{"formula": "amorphous HfO2 with 6.7 OH per nm²", "case": "tris(cyclopentadienyl)lanthanum adsorbed on a full inhibitor layer of aniline (bound by aniline + OH* → C6H6N* + H2O; 4.2 per nm²), 1.19 nm² cell, gas at 10 Pa", "xc": "transition-state theory on r2SCAN+rVV10", "remark": "not checked against measurements; one patch of a glass that a learned potential made; with estimated vibrations", "common logarithm of the fraction of sites occupied by the intact molecule at equilibrium at 250 °C, disregarding reactions": -5.4}